At the MACE-MPA-0 (machine-learned potential) level, Cu4Ga3Sn3 (P3m1) (remark: without LO-TO splitting) shows a top optical phonon of 180 cm-1. At the DFT (r2SCAN) level, Sr2Co3O3S2 (Pbam) (cell parameters taken from Sr2Fe3O3S2) shows a net moment of 0.81 μB/atom. According to B1WC, orthorhombic CsPbBr3 has a calculated smallest direct gap of 3.861 eV. According to hybrid DFT (HSE06), RhSnTe (P21/c) has an onset of strong absorption (10 per μm) of 1.120 eV, a reflectance at 589 nm of 48.68 %, a refractive index at 589 nm of 4.701, an extinction coefficient at 589 nm of 2.035, a refractive index at 193 nm of 1.320 and an extinction coefficient at 193 nm of 2.378. According to PET-OMat-S (machine-learned potential), Ca2CoPdZn (Imm2) has an energy of formation of -0.31 eV/atom. According to DFT (PBEsol), VPd3 (Pm-3m) (uniaxial [001] strain of +4.5%) has a net moment of 0.31 μB/atom. At the DFT (PBEsol) level, Fe7Ni (Cmmm) shows a longest distance from Ni to its first shell of neighbours of 2.413 Å. According to DFT (PBEsol), ScMnCu2 (P4/mmm) (remark: without LO-TO splitting) has a top optical phonon of 272 cm-1. At the rSCAN level, PbSnSe3 (P4/mbm) shows a density of states within about 0.2 eV of the Fermi level of 0.290 states/eV per atom. According to hybrid DFT (HSE06), ordered Si0.5Sn0.5 (P3m1) has a bulk modulus of 64 GPa. At the hybrid DFT (HSE06) level, B1 ScN (+1.5% isotropic strain within the (110) plane) shows a calculated smallest direct gap of 1.911 eV, an energy relative to the unstrained cell of 7.895 meV/atom and a mean in-plane stress, positive in tension of 7.287 GPa. Experimentally, unstrained ScN (rock-salt, Fm-3m) has a smallest direct gap of 2.1 eV. According to hybrid DFT (HSE06), LaY3Ag4O4 (I4mm) (+2% isotropic strain within the (100) plane) has a density of states within about 0.4 eV of the Fermi level of 0.184 states/eV per atom. According to hybrid DFT (HSE06), IrGe (Pnma) has a density of states within about 0.2 eV of the Fermi level of 0.405 states/eV per atom, a shear modulus (Hill average) of 59.13 GPa, a Young's modulus (Hill average) of 160.1 GPa, a Poisson's ratio (Hill average) of 0.354, a longitudinal speed of sound in a polycrystal of 4.282 km/s and a transverse speed of sound in a polycrystal of 2.035 km/s. At the hybrid DFT (HSE06) level, SrCaNi4F12 (C2/m) (+2% isotropic strain within the (001) plane) shows a net moment of 0.44 μB/atom. According to DFT (PBEsol), Co2Ti3Ge4 (C2/m) has a density of 7.099 g/cm³, a mean distance to the nearest neighbour of 2.380 Å, a lattice constant a of 9.777 Å, a lattice constant b of 3.863 Å, a lattice constant c of 7.364 Å and a β of the conventional cell of 111.8 °. According to PET-OMat-S (machine-learned potential), Si3NbC2N2 (R3m) has a lowest optical phonon at the zone centre (negative if imaginary) of -178.1 cm⁻¹.